Computed values

Zr-Fe-Co compound Zr₂FeCo (P4/mmm) by SCAN → net spin moment 0.33 μB per atom
double perovskite NbAlSr₂O₆, (001)-plane biaxial strain: -3% by M06-2X → calculated VBM–CBM gap 7.90 eV
In₂NiIr₂Nb₃Mg (Amm2) by PBEsol → calculated VBM–CBM gap 0.00 eV
W-Pb compound W₃Pb (Pm-3n) by PET-OMAD-S (machine-learned potential) → longitudinal sound velocity v_l (polycrystalline) 4.407 km/s, polycrystalline transverse sound velocity 2.195 km/s, Debye temperature derived from elastic moduli 284.7 K
Ge₃Si₄C₃ (Cm), P = 12 GPa by r2SCAN (remark: doubtful: the k-mesh, or the interpolation on it, may be too coarse) → cell parameter a 18.70 Å, length of lattice vector b 3.100 Å, lattice parameter c 4.617 Å, d_min(Ge–first shell) 1.934 Å, first-shell Ge bond distance (max.) 2.413 Å
Hf-Ir-Au-Al compound Hf₃IrAu₂Al₃ (P-62m) by r2SCAN → DOS near E_F (about ±0.2 eV) 0.440 states/eV per atom
Ag-Co-Al compound AgCo₃Al₄ (P4/mmm) by RPA@r2SCAN → ΔE_f -0.38 eV per atom
C₇H₆FN₃O₄S₂ (P1), (001)-plane biaxial strain: +1.2% by HSE06+D3 → calculated VBM–CBM gap 4.67 eV
HfSi₃S₈ (C2/m) by SevenNet-l3i5 (machine-learned potential) → bulk modulus B_0 62 GPa
Y2FeC2 (C2/m), no spin by r2SCAN (remark: doubtful: it includes the strain energy of another functional's geometry) → relative energy vs. the run started from ferromagnetic order 198.1 meV per Fe atom
PAt₃ (R-3) by DD-r2SCANH → calculated smallest direct gap 1.936 eV
Y-Rh-Zn compound YRhZn₄ (F-43m) by LDA → m_e* 0.82 m₀
Ti-Co-Al compound TiCo₄Al₃ (I4/mmm) by PBEsol+DMFT → largest paramagnetic-state d-shell local moment at long times 0.246 μ_B, largest instantaneous d-electron local moment 1.581 μ_B, m*/m_band 1.492
ordered Hf₂In₀.₅Al₀.₅ (Cmmm) by PBEsol → ΔE_f -0.20 eV per atom
YbOCl (R-3m), [11-20] axis strained by -3%, remaining dimensions unchanged by r2SCAN+D3(BJ) → m_e* 1.17 m₀
hafnium sulfide (HfS₂) (Pca2₁) by HSE06 → calculated smallest direct gap 2.314 eV
Cu2ZnSiS4 (Pmn21), +0.75% uniaxial strain along [001] by PBEsol → calculated smallest direct gap 1.364 eV [observed: unstrained Cu2ZnSiS4 (wurtz-stannite, Pmn21): smallest direct gap 3.48 eV (single crystal, E parallel to c, extrapolated to 0 K, piezoreflectance)]
Mn3Cu5 (P2/m) by PBEsol → net spin moment 0.00 μB per atom
Ba2CuO2F (R-3m) by HSE06 → calculated VBM–CBM gap 3.97 eV
yttrium osmium platinum silicide (Y₂OsPt₃Si₄) (P-4m2), (001)-plane biaxial strain: +2.4% by PBEsol → DOS near E_F (about ±0.2 eV) 0.314 states/eV per atom, strain energy 15.62 meV atom⁻¹, mean in-plane normal stress in the tension-positive convention 6.147 GPa
CoPS (Pmn2₁) by RPA@r2SCAN → relative total energy (Pca21 phase taken as zero) 10.35 meV atom⁻¹
LaSH (P-6m2) by DD-r2SCANH → calculated VBM–CBM gap 3.18 eV
lanthanum iridium rhodium germanide (La₂Ir₃RhGe₄) (P-4m2) by PET-OMat-S (machine-learned potential) → volume 19.0 Å³ per atom
Co-Pt-Ni compound CoPtNi₂ (P4/mmm) by v2-sregTM → net spin moment 0.91 μB per atom
palladium cobalt nickel germanide (Pd₂CoNiGe₂) (P-4m2) by PBEsol → calculated VBM–CBM gap 0.00 eV
CuSbN₂ (I-42d) by PBEsol → G_Hill 41.54 GPa, Hill Young's modulus E_H 113.7 GPa, c11 167.5 GPa, c12 124.0 GPa, c13 127.8 GPa, c33 204.7 GPa
C₆H₂B₂Cl₂Se₄ (P-1) by r2SCAN+D4 → volume 19.3 Å³ per atom
SnRb₂H₅F (I4mm) by optPBE-vdW → median photon energy hν for optical transitions 7.322 eV
Mn-Pd-Ni compound MnPd₃Ni₄ (I4/mmm) by PBEsol → net spin moment 0.86 μB per atom
Lu-Nb-Al compound LuNb₂Al₄ (I4/mmm), (001)-plane biaxial strain: +3% by r2SCAN+SOC → DOS near E_F (about ±0.2 eV) 0.512 states/eV per atom, strain energy 25.16 meV atom⁻¹, mean in-plane normal stress in the tension-positive convention 6.804 GPa
ZnN2O6 (Pa-3), -2.4% uniaxial strain along [110] by HSE06@PBE → calculated VBM–CBM gap 5.48 eV
Ir-Pt-Ni-Al compound IrPtNi₂Al₄ (R-3m) by r2SCAN → ρ 9.794 g cm⁻³, nearest-neighbor distance averaged over all atoms 2.525 Å, cell parameter a 4.181 Å, lattice parameter c 20.59 Å, Pt-site bond length averaged over the 8 nearest neighbours 2.573 Å